First-principles data

DFT-HSE06 run on α-Al2O3, complex of a Cl-for-O substitution and a Zn-for-Al substitution (ClO–ZnAl), global-minimum configuration found for each charge state (remark: the supercell may bias an open shell's anisotropy; not checked against measurements) finished: change in charged-state formation energy at E_F = VBM, q = +1, hydrostatic ΔV/V = -1.5% = 426 meV, change in charged-state formation energy at E_F = VBM, q = +1, hydrostatic ΔV/V = +1.5% = -419 meV, formation enthalpy change of the defect in charge state +1 with -2% equibiaxial strain in the (001) plane, Fermi energy at the valence-band edge = 966 meV, formation enthalpy change of the defect in charge state +1 with +2% equibiaxial strain in the (001) plane, Fermi energy at the valence-band edge = -737 meV, formation enthalpy change of the defect in charge state +1 with uniaxial loading along [100] to -1% strain, preferred orientation, Fermi energy at the valence-band edge = 155 meV, formation enthalpy change of the defect in charge state +1 with uniaxial loading along [100] to +1% strain, preferred orientation, Fermi energy at the valence-band edge = -143 meV
DFT-HSE06 run on zircon (O4SiZr), complex of a La-for-Zr substitution and the H interstitial (La_Zr–H_i), global-minimum configuration found for each charge state (remark: the supercell may bias an open shell's anisotropy; not checked against measurements) finished: change in charged-state formation energy at E_F = VBM, q = +2, hydrostatic ΔV/V = -1.5% = 415 meV, change in charged-state formation energy at E_F = VBM, q = +2, hydrostatic ΔV/V = +1.5% = -410 meV, formation enthalpy change of the defect in charge state +2 with -2% equibiaxial strain in the (001) plane, Fermi energy at the valence-band edge = 554 meV, formation enthalpy change of the defect in charge state +2 with +2% equibiaxial strain in the (001) plane, Fermi energy at the valence-band edge = -460 meV, formation enthalpy change of the defect in charge state +2 with uniaxial loading along [100] to -1% strain, preferred orientation, Fermi energy at the valence-band edge = 108 meV, formation enthalpy change of the defect in charge state +2 with uniaxial loading along [100] to +1% strain, preferred orientation, Fermi energy at the valence-band edge = -140 meV
DFT-HSE06 run on cubic O3Y2 (No. 206), complex of a Ca-for-Y substitution and a Hf-for-Y substitution (CaY–HfY), global-minimum configuration found for each charge state (remark: the supercell may bias an open shell's anisotropy; not checked against measurements) finished: change in charged-state formation energy at E_F = VBM, q = +1, hydrostatic ΔV/V = -1.5% = -64 meV, change in charged-state formation energy at E_F = VBM, q = +1, hydrostatic ΔV/V = +1.5% = 59 meV, ΔE_f at -2% biaxial strain in the (001) plane, lowest-energy defect orientation, q = +1, E_F = E_VBM = -105 meV, ΔE_f at +2% biaxial strain in the (001) plane, lowest-energy defect orientation, q = +1, E_F = E_VBM = 58 meV, formation enthalpy change of the defect in charge state +1 with uniaxial loading along [110] to -1% strain, preferred orientation, Fermi energy at the valence-band edge = -42 meV, formation enthalpy change of the defect in charge state +1 with uniaxial loading along [110] to +1% strain, preferred orientation, Fermi energy at the valence-band edge = 3 meV
RPBE run on fcc Co, substitutional Y (YCo) (remark: this method missed its lab check) finished: formation energy relative to the unstrained crystal at -1.5% hydrostatic volume strain = 265 meV, formation energy relative to the unstrained crystal at +1.5% hydrostatic volume strain = -260 meV, strain-induced change in formation energy, (111) biaxial strain of -2% = 510 meV, strain-induced change in formation energy, (111) biaxial strain of +2% = -507 meV, formation energy relative to the unstrained crystal at -1% strain under [100] uniaxial stress = 47 meV, formation energy relative to the unstrained crystal at +1% strain under [100] uniaxial stress = -48 meV
DFT-HSE06 run on beta-CSi, Au-for-Si substitution (AuSi), global-minimum configuration found for each charge state (remark: the spin is unsure; not checked against measurements) finished: ΔE^f (q = 0, hydrostatic, ΔV/V_0 = -1.5%) = 189 meV, ΔE^f (q = 0, hydrostatic, ΔV/V_0 = +1.5%) = -184 meV, change in defect formation energy at -2% biaxial strain in the (001) plane, most favorable orientation, charge state 0 = 322 meV, change in defect formation energy at +2% biaxial strain in the (001) plane, most favorable orientation, charge state 0 = -336 meV, formation enthalpy change of the defect in charge state 0 with uniaxial loading along [110] to -1% strain, preferred orientation = 85 meV, formation enthalpy change of the defect in charge state 0 with uniaxial loading along [110] to +1% strain, preferred orientation = -89 meV
DFT-HSE06 run on GaN, complex of a Mn-for-Ga substitution and a P-for-N substitution (MnGa–PN), global-minimum configuration found for each charge state (remark: not checked against measurements) finished: change in charged-state formation energy at E_F = VBM, q = +2, hydrostatic ΔV/V = -1.5% = 235 meV, change in charged-state formation energy at E_F = VBM, q = +2, hydrostatic ΔV/V = +1.5% = -230 meV, formation enthalpy change of the defect in charge state +2 with -2% equibiaxial strain in the (001) plane, Fermi energy at the valence-band edge = 639 meV, formation enthalpy change of the defect in charge state +2 with +2% equibiaxial strain in the (001) plane, Fermi energy at the valence-band edge = -351 meV, formation enthalpy change of the defect in charge state +2 with uniaxial loading along [100] to -1% strain, preferred orientation, Fermi energy at the valence-band edge = 181 meV, formation enthalpy change of the defect in charge state +2 with uniaxial loading along [100] to +1% strain, preferred orientation, Fermi energy at the valence-band edge = -36 meV
DFT-HSE06 run on GaSb, missing Ga atom (VGa), global-minimum configuration found for each charge state (remark: the spin is unsure; not checked against measurements) finished: change in charged-state formation energy at E_F = VBM, q = -1, hydrostatic ΔV/V = -1.5% = -125 meV, change in charged-state formation energy at E_F = VBM, q = -1, hydrostatic ΔV/V = +1.5% = 104 meV, ΔE_f at -2% biaxial strain in the (001) plane, lowest-energy defect orientation, q = -1, E_F = E_VBM = -449 meV, ΔE_f at +2% biaxial strain in the (001) plane, lowest-energy defect orientation, q = -1, E_F = E_VBM = -71 meV, formation enthalpy change of the defect in charge state -1 with uniaxial loading along [110] to -1% strain, preferred orientation, Fermi energy at the valence-band edge = -138 meV, formation enthalpy change of the defect in charge state -1 with uniaxial loading along [110] to +1% strain, preferred orientation, Fermi energy at the valence-band edge = -39 meV
DFT-HSE06 run on hexagonal La2O3 (P-3m1), Al on La's site next to Hf on La's site, in its lowest form at each charge (remark: not checked against measurements) finished: change in charged-state formation energy at E_F = VBM, q = -1, hydrostatic ΔV/V = -1.5% = -75 meV, change in charged-state formation energy at E_F = VBM, q = -1, hydrostatic ΔV/V = +1.5% = 37 meV, formation enthalpy change of the defect in charge state -1 with -2% equibiaxial strain in the (001) plane, Fermi energy at the valence-band edge = -534 meV, formation enthalpy change of the defect in charge state -1 with +2% equibiaxial strain in the (001) plane, Fermi energy at the valence-band edge = 233 meV, formation enthalpy change of the defect in charge state -1 with uniaxial loading along [100] to -1% strain, preferred orientation, Fermi energy at the valence-band edge = -108 meV, formation enthalpy change of the defect in charge state -1 with uniaxial loading along [100] to +1% strain, preferred orientation, Fermi energy at the valence-band edge = -57 meV
DFT-HSE06 run on monoclinic HfO2, complex of an In-for-Hf substitution and a missing O atom (InHf–VO), global-minimum configuration found for each charge state (remark: not checked against measurements) finished: change in charged-state formation energy at E_F = VBM, q = +1, hydrostatic ΔV/V = -1.5% = 27 meV, change in charged-state formation energy at E_F = VBM, q = +1, hydrostatic ΔV/V = +1.5% = -42 meV, formation enthalpy change of the defect in charge state +1 with -2% equibiaxial strain in the (001) plane, Fermi energy at the valence-band edge = -72 meV, formation enthalpy change of the defect in charge state +1 with +2% equibiaxial strain in the (001) plane, Fermi energy at the valence-band edge = -57 meV, formation energy change ΔE_form at the VBM for defect charge +1 (uniaxial stress ∥ [100], -1% strain) = -11 meV, formation energy change ΔE_form at the VBM for defect charge +1 (uniaxial stress ∥ [100], +1% strain) = 5 meV
DFT-HSE06 run on monoclinic O2Zr (No. 14), complex of a N-for-O substitution and a Sc-for-Zr substitution (NO–ScZr), global-minimum configuration found for each charge state (remark: the pair may not be bound; not checked against measurements) finished: change in charged-state formation energy at E_F = VBM, q = -2, hydrostatic ΔV/V = -1.5% = 76 meV, change in charged-state formation energy at E_F = VBM, q = -2, hydrostatic ΔV/V = +1.5% = -38 meV, formation enthalpy change of the defect in charge state -2 with -2% equibiaxial strain in the (001) plane, Fermi energy at the valence-band edge = 309 meV, formation enthalpy change of the defect in charge state -2 with +2% equibiaxial strain in the (001) plane, Fermi energy at the valence-band edge = -182 meV, formation energy change ΔE_form at the VBM for defect charge -2 (uniaxial stress ∥ [100], -1% strain) = 95 meV, formation energy change ΔE_form at the VBM for defect charge -2 (uniaxial stress ∥ [100], +1% strain) = -89 meV
DFT-HSE06 run on hafnon (HfO4Si), complex of a La-for-Hf substitution and the H interstitial (La_Hf–H_i), global-minimum configuration found for each charge state (remark: the supercell may bias an open shell's anisotropy; not checked against measurements) finished: change in charged-state formation energy at E_F = VBM, q = +2, hydrostatic ΔV/V = -1.5% = 434 meV, change in charged-state formation energy at E_F = VBM, q = +2, hydrostatic ΔV/V = +1.5% = -428 meV, formation enthalpy change of the defect in charge state +2 with -2% equibiaxial strain in the (001) plane, Fermi energy at the valence-band edge = 592 meV, formation enthalpy change of the defect in charge state +2 with +2% equibiaxial strain in the (001) plane, Fermi energy at the valence-band edge = -517 meV, formation enthalpy change of the defect in charge state +2 with uniaxial loading along [100] to -1% strain, preferred orientation, Fermi energy at the valence-band edge = 119 meV, formation enthalpy change of the defect in charge state +2 with uniaxial loading along [100] to +1% strain, preferred orientation, Fermi energy at the valence-band edge = -152 meV
DFT-HSE06 run on monoclinic Ga2O3, complex of a Fe-for-Ga substitution and a Hf-for-Ga substitution (FeGa–HfGa), global-minimum configuration found for each charge state (remark: the supercell may bias an open shell's anisotropy; not checked against measurements) finished: change in charged-state formation energy at E_F = VBM, q = +1, hydrostatic ΔV/V = -1.5% = 166 meV, change in charged-state formation energy at E_F = VBM, q = +1, hydrostatic ΔV/V = +1.5% = -162 meV, formation enthalpy change of the defect in charge state +1 with -2% equibiaxial strain in the (001) plane, Fermi energy at the valence-band edge = 299 meV, formation enthalpy change of the defect in charge state +1 with +2% equibiaxial strain in the (001) plane, Fermi energy at the valence-band edge = -206 meV, formation energy change ΔE_form at the VBM for defect charge +1 (uniaxial stress ∥ [100], -1% strain) = 31 meV, formation energy change ΔE_form at the VBM for defect charge +1 (uniaxial stress ∥ [100], +1% strain) = -28 meV
DFT-HSE06 run on GaP, Sn-for-P substitution (SnP), global-minimum configuration found for each charge state (remark: not checked against measurements) finished: change in charged-state formation energy at E_F = VBM, q = -1, hydrostatic ΔV/V = -1.5% = 130 meV, change in charged-state formation energy at E_F = VBM, q = -1, hydrostatic ΔV/V = +1.5% = -128 meV, ΔE_f at -2% biaxial strain in the (001) plane, lowest-energy defect orientation, q = -1, E_F = E_VBM = 114 meV, ΔE_f at +2% biaxial strain in the (001) plane, lowest-energy defect orientation, q = -1, E_F = E_VBM = -334 meV, formation enthalpy change of the defect in charge state -1 with uniaxial loading along [110] to -1% strain, preferred orientation, Fermi energy at the valence-band edge = -12 meV, formation enthalpy change of the defect in charge state -1 with uniaxial loading along [110] to +1% strain, preferred orientation, Fermi energy at the valence-band edge = -82 meV
DFT-HSE06 run on Si, complex of substitutional C and substitutional Zn (CSi–ZnSi), global-minimum configuration found for each charge state (remark: the spin is unsure) finished: ΔE^f (q = 0, hydrostatic, ΔV/V_0 = -1.5%) = -194 meV, ΔE^f (q = 0, hydrostatic, ΔV/V_0 = +1.5%) = 182 meV, change in defect formation energy at -2% biaxial strain in the (001) plane, most favorable orientation, charge state 0 = -365 meV, change in defect formation energy at +2% biaxial strain in the (001) plane, most favorable orientation, charge state 0 = 272 meV, formation enthalpy change of the defect in charge state 0 with uniaxial loading along [110] to -1% strain, preferred orientation = -119 meV, formation enthalpy change of the defect in charge state 0 with uniaxial loading along [110] to +1% strain, preferred orientation = 30 meV
DFT-HSE06 run on HfZrO4 (Pc), Sr on Hf's site next to a vacancy of O, an ordered alloy, in its lowest form at each charge (remark: not checked against measurements) finished: change in charged-state formation energy at E_F = VBM, q = -2, hydrostatic ΔV/V = -1.5% = 227 meV, change in charged-state formation energy at E_F = VBM, q = -2, hydrostatic ΔV/V = +1.5% = -221 meV, formation enthalpy change of the defect in charge state -2 with -2% equibiaxial strain in the (001) plane, Fermi energy at the valence-band edge = 314 meV, formation enthalpy change of the defect in charge state -2 with +2% equibiaxial strain in the (001) plane, Fermi energy at the valence-band edge = -343 meV, formation energy change ΔE_form at the VBM for defect charge -2 (uniaxial stress ∥ [100], -1% strain) = 11 meV, formation energy change ΔE_form at the VBM for defect charge -2 (uniaxial stress ∥ [100], +1% strain) = -16 meV
DFT-HSE06 run on MgO (Fm-3m), B on Mg's site next to Na on Mg's site, in its lowest form at each charge (remark: the supercell may bias an open shell's anisotropy; not checked against measurements) finished: change in charged-state formation energy at E_F = VBM, q = +1, hydrostatic ΔV/V = -1.5% = 138 meV, change in charged-state formation energy at E_F = VBM, q = +1, hydrostatic ΔV/V = +1.5% = -144 meV, ΔE_f at -2% biaxial strain in the (001) plane, lowest-energy defect orientation, q = +1, E_F = E_VBM = 244 meV, ΔE_f at +2% biaxial strain in the (001) plane, lowest-energy defect orientation, q = +1, E_F = E_VBM = -313 meV, formation enthalpy change of the defect in charge state +1 with uniaxial loading along [110] to -1% strain, preferred orientation, Fermi energy at the valence-band edge = 51 meV, formation enthalpy change of the defect in charge state +1 with uniaxial loading along [110] to +1% strain, preferred orientation, Fermi energy at the valence-band edge = -52 meV